First-principles data

Task: estimate the GW (G0W0 from PBE) result for trigonal AlYO3 (P3m1, No. 156).
Answer: calculated electronic band gap 4.11 eV

Q: What does PET-OMat-S (machine-learned potential) give for orthorhombic W3MoGeSi7 (Imm2, No. 44)?
A: The G_VRH is 151.4 GPa and the E_VRH is 364.4 GPa.

Task: estimate the PBE+U result for monoclinic CrSb3Fe2O9 (C2/m, No. 12).
Answer: lattice parameter a 18.09 Å, b-axis length 7.711 Å, lattice constant c 5.783 Å and conventional unit cell angle β 107.3 °

Q: What does WC give for orthorhombic GaAlN2 (Pmn2_1, No. 31) (+2.4% uniaxial deformation along [100], cell otherwise fixed)?
A: The electron band mass is 0.23 mₑ.

Task: estimate the DFT (PBE) result for rhombohedral LiFe6Si4 (R-3m, No. 166).
Answer: largest atomic spin magnetic moment 1.800 μB

Task: estimate the DFT (PBE) result for CdZnO2 (P-6m2).
Answer: volume per atom 14.1 Å³ per atom

Q: What does r²SCAN+D3(BJ)-ATM give for HfPt2S6 (C2/m)?
A: The reciprocal of the direction-averaged inverse hole effective mass is 1.126 mₑ.

Task: estimate the HSE06@PBE result for monoclinic SiGe (Cm, No. 8) (-0.8% biaxial strain parallel to (001)).
Answer: calculated direct band gap 1.216 eV

Task: estimate the SevenNet-l3i5 (machine-learned potential) result for orthorhombic PbSnO2S (Amm2, No. 38) (remark: without LO-TO splitting).
Answer: maximum zone-center phonon frequency (no LO-TO splitting) 542 1/cm

Task: estimate the r²SCAN+D4 result for Bi3SbTe6 (R3m) (-1.6% biaxial strain in the (0001) plane).
Answer: calculated electronic band gap 0.45 eV

Task: estimate the DFT (PBE) result for SiC (P63/mmc) (+1% uniaxial strain along [11-20]).
Answer: N(E) within ~0.2 eV of EF 0.112 states/eV per atom, energy difference ΔE with respect to the unstrained lattice 1.353 meV atom⁻¹ and uniaxial stress σ (positive in tension) 5.208 GPa

Q: What does DFT (PBE) give for tetragonal SrPbNb2O6 (P4/mmm, No. 123)?
A: The volume per atom is 13.5 Å³ per atom.

Q: What does DFT (PBEsol) give for orthorhombic TiVRe (Imma, No. 74)?
A: The mass density is 10.47 g/cm^3, the mean nearest-neighbour distance is 2.654 Å, the lattice parameter a is 4.997 Å, the b-axis length is 5.090 Å, the lattice constant c is 7.110 Å and the mean bond length between the Ti site and its 16 nearest neighbours is 2.987 Å.

Task: estimate the DFT (PBEsol) result for trigonal Ga2AlBAs4 (P3m1, No. 156) (under uniaxial strain of -3% in the [1-100] direction).
Answer: lattice parameter a 3.758 Å, lattice constant c 12.86 Å, mass density 4.938 g/cm^3, mean nearest-neighbour distance 2.286 Å, shortest Ga–X distance (X in the first shell) 2.373 Å and longest Ga–X distance (X = first-shell neighbor) 2.449 Å

Q: What does DFT-LDA give for tetragonal InSc2AlN4 (P-4m2, No. 115) (+1.5% biaxial strain parallel to (001)) (remark: doubtful)?
A: The reciprocal of the direction-averaged inverse hole effective mass is 9.335 mₑ.

Q: What does DFT (PBE) give for monoclinic TaVO5 (Pm, No. 6)?
A: The E_form is -2.42 eV per atom.

Task: estimate the PET-OMat-S (machine-learned potential) result for HgCd2SeTe2 (I-4m2) (remark: without LO-TO splitting).
Answer: maximum zone-center phonon frequency (no LO-TO splitting) 153 1/cm

Q: What does r2SCAN meta-GGA give for HfTiIr2Si4 (Pm) (-2% uniaxial strain along [010])?
A: The volume per atom is 14.6 Å³ per atom.

Task: estimate the DFT-LDA result for tetragonal Nb2RuCu (P4mm, No. 99).
Answer: N(E) within ~0.2 eV of EF 0.683 states/eV per atom and avg. Fermi velocity vF 3.437 10⁵ m/s

Task: estimate the optB88-vdW result for NaLiCrO4 (Cmcm) (+6.75% shear strain between [001] and [100]).
Answer: energy difference ΔE with respect to the unstrained lattice 5.317 meV atom⁻¹ and shearing stress (τ) 2.000 GPa

Task: estimate the SevenNet-l3i5+D3(BJ) (machine-learned potential) result for tetragonal ZnSn3O4 (I4mm, No. 107).
Answer: lowest Γ-point phonon frequency excluding acoustic modes (imaginary reported as negative) 76.75 1/cm

Task: estimate the PET-MAD-S 1.6 (machine-learned potential) result for rhombohedral Sc4InN5 (R-3m, No. 166) (under uniaxial strain of -0.75% in the [11-20] direction).
Answer: energy difference ΔE with respect to the unstrained lattice 0.758 meV atom⁻¹ and uniaxial stress σ (positive in tension) -2.842 GPa

Task: estimate the PBE+D3(BJ) result for GaVS2Se2 (P-4m2) (-3% biaxial strain in the (001) plane).
Answer: volume per atom 22.7 Å³ per atom

Task: estimate the DFT (PBE) result for tetragonal HfZrNb2O8 (P-4m2, No. 115) (+1% biaxial strain parallel to (001)).
Answer: volume per atom 11.2 Å³ per atom